Computed values

wurtzite beryllium oxide (space group P6₃mc), nitrogen dopant on an oxygen site (N(O)), charge -1; GGA-PBEsol; N–Be interatomic distance (3 closest Be neighbours) 1.60 Å; N–Be bond-stretching force constant (3 nearest Be neighbours) 12.6 eV/Å²; 4th shortest N–Be interatomic distance 1.61 Å; k_stretch(N–Be) for the 4th nearest Be 11.6 eV/Å²